amorphous SiO2 with 4.1 F per nm², etch step (*O)SiF3 + CH3F(g) → *OCH3 + SiF4(g) (CH3F breaking the last Si-O back bond; once the site has reacted with 2 HF), at the Si that starts bonded to F at 1.56, F at 1.57, F at 1.57 and O at 1.60 Å, whose 1.60 Å bond breaks, 1.45 nm² cell by HSE06-D3(BJ)//r2SCAN+rVV10 with a ωB97M-V cluster correction (remark: r2SCAN+rVV10 missed its lab check on barriers; one patch of a glass that a learned potential made; one site of one small amorphous model; the surface is metastable, as it has a lower form) -> activation barrier (from the adsorbed state) 2.92 eV, transition-state energy (relative to the separated reactants) 2.58 eV, reverse barrier (from the adsorbed products) 2.60 eV